DFT results

Au8Sn (I4/mmm)
functional: r²SCAN+SOC
remark: doubtful
electronic density of states near the Fermi level (within about 0.2 eV): 0.302 states/eV per atom